H2O2 adsorbed on Mo(110) precovered with 8.9 Cl per nm² (1.12 nm² cell) was studied in rev-vdW-DF2 (remark: an adsorbed state may be short-lived; only a state on top of the layer, and a chemisorbed one may have been missed), where its intra-adsorbate O–H bond length equals 0.98 Å and its O–O bond length in the adsorbate equals 1.47 Å.